According to PBE, the (110) surface of AuGa2 (space group Fm-3m) (8.8 Å film) (remark: doubtful) has a D(E) averaged from about 0.2 eV below to about 0.2 eV above E_F of 0.365 states/eV per atom.